DFT results

Crystal & Space group & Functional & Result \\
\hline
Sc₄As₃Se & No. 65 & r²SCAN with the coupling to phonons & linear specific heat coefficient γel (r2SCAN, incl. any SOC correction) 5.37 mJ/(mol K²) \\
Sc₅Si₆ & No. 65 & r²SCAN with the coupling to phonons & linear specific heat coefficient γel (r2SCAN, incl. any SOC correction) 11.58 mJ/(mol K²) \\
Y3C2 & P-3m1 & r²SCAN with the coupling to phonons & linear specific heat coefficient γel (r2SCAN, incl. any SOC correction) 4.44 mJ/(mol K²) \\
Sc₄S₃ & No. 65 & r²SCAN with the coupling to phonons & linear specific heat coefficient γel (r2SCAN, incl. any SOC correction) 11.30 mJ/(mol K²) \\
Ta₂GaC MAX phase & No. 194 & Eliashberg theory (on r²SCAN's linear response, with PBEsol's spin-orbit correction) & linear specific heat coefficient γel (r2SCAN, incl. any SOC correction) 5.76 mJ/(mol K²); anisotropic Eliashberg Tc (r2SCAN, with any spin-orbit correction) 1.1 K; λep 0.47; isotropic Eliashberg Tc 1.0 K; r2SCAN London penetration depth λL in the clean limit, including any SOC correction 49 nm; clean-limit coherence length (r2SCAN, with any SOC correction) 495 nm \\
TiAg₂ & No. 129 & r²SCAN with the coupling to phonons & linear specific heat coefficient γel (r2SCAN, incl. any SOC correction) 4.81 mJ/(mol K²) \\
SrMg4Sn2 & P42/mnm & Eliashberg theory (on r²SCAN's linear response, with PBEsol's spin-orbit correction) & linear specific heat coefficient γel (r2SCAN, incl. any SOC correction) 10.25 mJ/(mol K²); anisotropic Eliashberg Tc (r2SCAN, with any spin-orbit correction) 1.1 K; λep 0.51; isotropic Eliashberg Tc 1.0 K; r2SCAN London penetration depth λL in the clean limit, including any SOC correction 86 nm; clean-limit coherence length (r2SCAN, with any SOC correction) 401 nm \\
MgAl & P4/mmm & r²SCAN with the coupling to phonons & linear specific heat coefficient γel (r2SCAN, incl. any SOC correction) 2.50 mJ/(mol K²) \\